Simulation summary

With B2GP-PLYP-D3(BJ)//ωB97X-D3(BJ), we obtain for the gas-phase ion-pair formation e⁻ + Y(NH2)(OiPr)2 → Y(NH2)(OiPr)⁺ + OiPr⁻ + e⁻ (remark: not checked against measurements) a 0 K thermochemical limit for the reaction of 8.56 eV.
Calculations on interstitial H in 2H-MoS2 (space group P63/mmc) (net spin 0 μB at charge +1 and 1 μB at charge 0) with HSE06 + one-dimensional multiphonon theory (remark: one vibration describes it poorly; such values missed their lab check badly, and real capture can be far faster) yield a direct non-radiative multiphonon capture cross-section for holes at 300 K, defect initially in charge state 0 of 5.5e-15 cm², a direct non-radiative multiphonon capture cross-section for holes at 150 K, defect initially in charge state 0 of 6.7e-15 cm², a direct non-radiative multiphonon capture cross-section for holes at 450 K, defect initially in charge state 0 of 5.4e-15 cm², a direct multiphonon hole capture coefficient at 300 K for the defect in charge state 0 of 7.7e-08 cm³/s and a thermal activation energy of σp near 300 K, hole capture by the defect in charge state 0 of 0.00 eV.
With r²SCAN, we obtain for an O atom (bonded to 1 In, 2 Ga and 1 Zn; to 2 In, 1 Ga and 1 Zn without the defect; 2.89 Å from the defect) at an O vacancy with one H 6.8 Å away (charge +1; as H on metal; the missing O was bonded to 2 In, 1 Ga and 1 Zn; the metals nearest to the vacant site are Zn at 1.9 Å, In at 1.9 Å, Ga at 2.3 Å, In at 2.5 Å and In at 3.4 Å) in amorphous In-Ga-Zn oxide (In:Ga:Zn = 3:2:1) (remark: such values missed their lab check; a learned potential made the glass; includes a lasting rearrangement of the glass) a C_Q(¹⁷O) of 4.04 MHz and a quadrupole asymmetry parameter η of 0.47.
Calculations on Al substituting for Si at the (111) twin boundary in MnP-type NiSi (one solute atom per 1.14 nm²) with GGA-PBEsol (remark: not checked against measurements; the cut leaves faces that lie above the crystal's plain ones) yield a Rice-Wang change in work of separation per solute atom, solute left in its as-cleaved position (negative if embrittling) of -0.08 eV.
With BEEF-vdW on rescaled rev-vdW-DF2 geometries, we obtain for atomic P at the stepped Ru(10-15) surface (phosphorus coverage of 1.0 nm⁻², most stable position) (remark: the same calculation in rev-vdW-DF2 missed its lab check on pure metals) an adsorption energy of P relative to gas-phase PH3 − 3/2 H2 (negative = exothermic) of -2.74 eV.
With HSE06-D3(BJ)//r2SCAN+rVV10, we obtain for the reaction O-ZnCl* + H → O-Zn* + HCl (ligand's removal by a hydrogen atom; following O-H* + ZnCl2 → O-ZnCl* + HCl; the grafted Zn is bonded to one O and one OH of the surface) on hydroxylated (101) surface of α-cristobalite SiO2, 4.9 OH nm⁻², all single silanols (slab model with a 1.63 nm² lateral cell) (remark: not checked against measurements) an adsorption energy before reaction (negative if bound) of -0.01 eV, an energy of reaction between isolated reactants and isolated products of 0.35 eV, a reaction energy ΔE, separated reactants → adsorbed products (before desorption) of -0.22 eV and a desorption energy of the gaseous product of 0.56 eV.
With DD-RSH-CAM, we obtain for Ti on Mg's site in MgZnSe2 (space group P-4m2) (an ordered alloy) (remark: this method missed its lab check on levels) a ZPL (h⁺ capture at q = 0) of 1.98 eV, a reorganization energy for hole capture by the q = 0 defect of 0.46 eV, a mean energy of the phonons coupled to hole capture by a centre of charge 0 of 27 meV, a lower bound to the Huang-Rhys S factor for hole capture at a centre in charge state 0 of 17.2, a classical nonradiative hole-trapping barrier (defect charge 0 before capture) of 1.28 eV and a luminescence band maximum for radiative capture of a hole by the defect with charge 0 of 1.53 eV.
With ωB97X-D3(BJ), we obtain for the transition state of the gas-phase ligand exchange Rh(hfac)(CO)2 + AlCl3 → RhCl(CO)2 + Al(hfac)Cl2 (singlet path, step 1 of 2; hfac: hexafluoroacetylacetonate) an Al–O separation for the bond created by the reaction of 1.85 Å and an Al-O Mayer bond order (bond formed by the reaction) of 0.57.
Calculations on CdTe (F-43m) at a substitutional Al doping level of 2.3×10²⁰ cm⁻³ (Cd-site dopant fraction x = 1.56%) (periodically arranged neutral impurities, cell dimensions from r2SCAN+rVV10 for the undoped crystal, no spin-orbit interaction) with TASK on r2SCAN geometries (remark: not checked against measurements) yield a Fermi velocity relative to that of the undoped band, corrected for supercell zone folding of 0.99, a spectral weight of the unfolded band at the Fermi surface of 96 %, an Al contribution to the band at the Fermi level of 1.5 % and a replaced-atom character of the undoped band at the Fermi surface of 0.8 %.
Calculations on a Cl atom (bonded to 3 W of the surface) of reacted HfCl4 (split into Cl3Hf (on O and W) and Cl (on W)) on W(110)-(2×1) with 0.5 ML of O in threefold hollow sites (adsorbate coverage of 0.88 per nm²) with RPBE ΔSCF on r2SCAN+rVV10 geometries (remark: its lab check passed, but had no case like this; other products may be lower) yield a binding energy of the Cl 2p3/2 photoemission line (zero at the Fermi level, calibrated using one measured line) of 199.32 eV.
With LAK on r2SCAN geometries, we obtain for a Zn atom (bonded to 4 O; 3.20 Å from the defect) at interstitial H (charge -1; as H on metal; nearest metals Zn at 1.7 Å, Zn at 1.8 Å, Zn at 2.9 Å, Zn at 3.0 Å and Ga at 3.1 Å) in amorphous Ga-Zn oxide (Ga:Zn = 1:5) (remark: such values missed their lab check; a learned potential made the glass; usually not the lowest form at this charge) a ⁶⁷Zn quadrupolar coupling constant C_Q of -27.4 MHz.
With RPBE//rev-vdW-DF2, we obtain for TiBr4 adsorbed on Al-terminated γ-TiAl(110) precovered with 3.7 CH3CH(CH2)CH3 per nm² (1.37 nm² cell) (remark: may include a further rebuilding of the surface; a rough estimate, and no saddle) a penetration barrier through the adlayer, relative to the gas-phase molecule of 3.32 eV.
Calculations on missing O atom near the interface of amorphous Al2O3 with amorphous SiO2 (2.6 Å into the amorphous Al2O3 from interface 1, total charge 0, reaction: the O vacancy + H2 → 2 H on its cations) with HISS + transition-state theory with a kT/h prefactor (remark: one path at one site in one model; not checked against measurements) yield a log10 of the forward rate constant (s⁻¹) from the ZPE-corrected barrier at 125 °C of 8.4, a log10 of the forward rate constant (s⁻¹) from the ZPE-corrected barrier at 400 °C of 10.5, a log10 k_−1 (k_−1 in s⁻¹, reverse step, ZPE-corrected) at 125 °C of -20.1 and a log10 k_−1 (k_−1 in s⁻¹, reverse step, ZPE-corrected) at 400 °C of -6.4.
Calculations on gaseous SiH(NiPr2) (name: (diisopropylamido)hydridosilicon) with CCSD(T)//ωB97X-D3(BJ) (remark: not checked against measurements) yield a vertical ionisation energy (VIE) of 8.20 eV and an ionization energy (adiabatic) of 7.76 eV.
Calculations on a Zn atom (bonded to 4 O; 2.64 Å from the defect) at an O vacancy (charge 0; the missing O was bonded to 2 In and 1 Zn; nearest metals In at 2.0 Å, In at 2.1 Å, Zn at 2.6 Å, Zn at 2.8 Å and Zn at 3.4 Å) in amorphous In-Zn oxide (In:Zn = 1:3) with r²SCAN (remark: such values missed their lab check; a learned potential made the glass; it may ionize in a larger cell) yield a ⁶⁷Zn quadrupolar coupling constant C_Q of 32.1 MHz and a quadrupole asymmetry parameter η of 0.21.
Calculations on a Na-on-Ga substitution (Na_Ga) in ordered Ga0.875Al0.125As (space group F-43m) (ordered alloy, 24g site, 4 As neighbours at a mean 2.46 Å) with HSE (remark: a lower state may be missing; spin-orbit coupling matters here, and is left out; may be too deep; a less sure level) yield an E(-2/-1) - E_VBM of 0.71 eV and an E_CBM - E(-2/-1) of 0.78 eV.
With transition-state theory on r2SCAN+rVV10, we obtain for the reaction Si-O + HBr → Si-Br + H-O of one molecule with one Si-O bond in SiOCN (amorphous, 11 at% H, model formula Si40O40N18C10H14) (single representative site, bond length 1.61 Å, bond angle 152° at the leaving O, nearest neighbors 2 O, 1 N and 1 C for the attacked Si and 2 Si for the leaving O) (remark: not checked against measurements; the glass is a bond-switching model; the attacked bond doesn't fully break; no tunnelling or back reaction) a decadic logarithm of the kinetic prefactor in s⁻¹ with the zero-point vibrational term at 25 °C of 10.5, a log10 of the reaction rate constant k in s⁻¹ at 400 °C, starting from the molecular precursor state beside the bond of -6.1, a log10 of the reaction rate per bond in s⁻¹ at 400 °C, in equilibrium with the gas at 1 bar of -9.4, a decadic logarithm of the kinetic prefactor in s⁻¹ with the zero-point vibrational term at 400 °C of 11.3, a log10 of the reaction rate constant k in s⁻¹ at 900 °C, starting from the molecular precursor state beside the bond of 1.5 and a log10 of the reaction rate per bond in s⁻¹ at 900 °C, in equilibrium with the gas at 1 bar of -3.0.
With ωB97M-V//ωB97X-D3(BJ), we obtain for the gas-phase protolysis SiH2I2 + (CH3)3CNH2 → SiHI2NHC(CH3)3 + H2 an Eckart transmission coefficient for the highest-energy transition state at 100 °C of 9.5, an Eckart transmission coefficient for the highest-energy transition state at 200 °C of 3.2, an Eckart transmission coefficient for the highest-energy transition state at 300 °C of 2.1 and an Eckart transmission coefficient for the highest-energy transition state at 400 °C of 1.7.
With transition-state theory on RPBE with r2SCAN+rVV10's prefactor, we obtain for a single Pd adatom at a B step (with a triangular microfacet) of Ag(111) (remark: the same calculation in r2SCAN+rVV10 missed its lab check on barriers; the prefactor is assumed, and may be tenfold off; only a scale, as the barrier is under 3 kT) a Γex per path for step descent at 25 °C of 1.8e+11 s⁻¹, a Γex per path for step descent at 100 °C of 2.9e+11 s⁻¹, a Γex per path for step descent at 250 °C of 5e+11 s⁻¹ and a Γex per path for step descent at 400 °C of 6.7e+11 s⁻¹.
With HSE06-D3(BJ)//r2SCAN+rVV10, we obtain for a neutral N atom on Ge's site in clean Ge(001)-2×1 with −3.0% in-plane biaxial strain (slab model with a 1.20 nm² lateral cell) (remark: r2SCAN+rVV10 missed its lab check; its electronic state is in doubt; may include the trapping of the dopant's carrier) an E_seg(9→1), top layer, negative = favourable of -1.96 eV, a layer-9-to-layer-3 segregation energy, inter-row position, negative values favour segregation of -0.02 eV, a segregation energy from the ninth to the fourth atomic layer (between the dimer rows), negative if favourable of 0.07 eV, a segregation energy from the ninth to the fourth atomic layer (under a dimer row), negative if favourable of -0.96 eV and a ΔE_seg (L9 → L6), <0 favourable of -0.13 eV.
Calculations on the reaction MoF5(g) + 5 Al(CH3)3(g) → Mo(s) + 5 Al(CH3)2F(g) + 5/2 C2H6(g) with ωB97M-V with measured sublimation enthalpies (remark: this method missed its lab check) yield an enthalpy change of the reaction at 298 K of -9.02 eV.
With r2SCAN+rVV10, we obtain for a surface Ti atom (bonded to 8 Si, and to N of the adsorbate; 0.1 Å above the adsorbate-free surface's top heavy atom; one of 2 alike) beside intact adsorbed Ti(NMe2)4 on clean (001) face of TiSi2 in the C54 structure (adsorbate coverage of 0.64 per nm²) (remark: the thin slab distorts; the surface is metastable, as it has a lower form; partly dissociated, with a bond stretched by over 18%) a d_min(Ti–Si) of 2.64 Å, a longest Ti–Si bond length of 2.93 Å and a substrate–adsorbate bond distance d(Ti–N) of 2.08 Å.
Calculations on vacancy-mediated Rh diffusion in platinum dialuminide (space group Fm-3m) (occupying the Al lattice site, associated with a missing Al atom) with RPBE on r2SCAN geometries (remark: the same calculation in r2SCAN missed its lab check) yield an activation energy for diffusion with a frozen-in vacancy concentration of 1.02 eV.
Calculations on AlP (F-43m) with Si on 1.56% of the Al sites (3.8×10²⁰ cm⁻³) (periodic array of neutral dopants, at the undoped r2SCAN lattice, no spin-orbit coupling) with HSE06 on r2SCAN geometries (remark: not checked against measurements) yield an EF − EC (rigid-band approximation, undoped host at the same electron concentration) of 0.241 eV and a DOS(EF) of the pristine host under equivalent rigid-band electron doping of 2.6e+21 per eV per cm³.
Calculations on Zr on Al's site in wurtzite AlN (space group P63mc) (charge -1, spin 1, about C3v symmetry, nucleus: Al with 4 N at 1.86 to 1.93 Å, 2.84 Å from the atom with the most spin, mean of 3 alike) with PBEsol on HSE06 geometries (remark: the isotropic part lacks core polarization) yield a ²⁷Al Fermi contact coupling A_iso of 5.70 MHz and a ²⁷Al dipolar hyperfine coupling b (A∥ = a_iso + 2b) of 0.79 MHz.
Calculations on migration of the Mn interstitial in titanium monosilicide (space group Pnma) (b < c < a) with r²SCAN yield a net Bader charge of the Mn atom in the transition state of -0.61 e, a μ(Mn) at the transition state of 1.03 μ_B, a relaxation volume at the saddle point of 16.6 Å³, a closest Mn-Ti contact in the saddle-point configuration of 1.88 Å and a closest Mn-Si contact in the saddle-point configuration of 2.17 Å.
Calculations on Mn in place of Ti paired with a vacancy of O at the head-to-tail 90° domain wall on (101) in tetragonal PbTiO3 (charge state 0, defect sites at (0.5, 0.5, 0.5) and (0.5, 0.5, 1) in the non-polar parent cell, 89 Å² of wall per defect) with PBEsol on r2SCAN+rVV10 geometries (remark: not checked against measurements; a lower bound) yield an overall barrier to wall passage through the defect, lower-barrier direction of 0.126 eV, an overall activation energy for the domain wall to cross the defect, harder direction of 0.773 eV and a domain-wall motion barrier without the defect, for the same wall area of 0.047 eV.
Calculations on an O-on-P substitution next to an O-on-P substitution (O_P–O_P) in indium phosphide (charge +1, spin 1/2, about Cs symmetry, nucleus: P with 4 In at 2.56 Å, 6.53 Å from the atom with the most spin, mean of 2 alike) with PBEsol on HSE06 geometries (remark: this charge is never the stable one; the isotropic part lacks core polarization; in a test radical the isotropic part was over 25% off the all-electron value) yield a ³¹P Fermi contact hyperfine constant of 17.8 MHz and an anisotropic part of the ³¹P hyperfine tensor, (A∥ − a_iso)/2 of 4.18 MHz.
With HSE, we obtain for Al on Si's site next to P on Si's site in HfSiO4 (space group I41/amd) (in its lowest form at each charge) (remark: not checked against measurements) an E(0/+1) - E_VBM of 0.42 eV, a linear pressure coefficient of ε(+1/0) − E_VBM of -4 meV/GPa and a pressure derivative of the (+1/0) level depth below the conduction-band minimum of 29 meV/GPa.
Calculations on the product complex of the gas-phase ligand exchange RhF6 + SiCl4 → RhClF5 + SiCl3F (quartet) with ωB97X-D3(BJ) yield a Si–F separation for the bond created by the reaction of 1.57 Å and a Si-F Mayer bond order (bond formed by the reaction) of 1.23.
Calculations on a Zr-on-Hf substitution next to a Zr-on-Hf substitution (Zr_Hf–Zr_Hf) in monoclinic hafnia (space group P21/c) (charge -1, spin 1/2, about C1 symmetry, nucleus: Zr with 7 O at 2.09 to 2.30 Å, part of the defect and with the most spin) with PBEsol on HSE06 geometries (remark: hardly checked against measurements for such a metal; much of the isotropic part may be the PAW potential's error; the isotropic part is numerically unsure by about 3 MHz; the orbital term is left out, and may be large; the isotropic part lacks core polarization) yield a ⁹¹Zr isotropic hyperfine coupling constant of 34.1 MHz.
Calculations on the aqueous cleavage of the Ge-Ge bond of Ge(OH)3-GeH3 (a cluster model of germanium) by F⁻ with NH4⁺ (3 further explicit waters, etchant at 1 mol/L, its parts already together, associative path) with ωB97M-V/SMD//B3LYP-D4 (remark: this method missed its lab check; the change with temperature is unreliable; ωB97M-V's barriers for Ge and SiGe are far above those from measured etch rates) yield a Gibbs free energy barrier at 80 °C (largest rise from the reactants or any preceding minimum) of 145.2 kJ mol⁻¹ and a log10 k (Eyring, per bond, k in s⁻¹, 80 °C, 1 M preassociated etchant) of -8.6.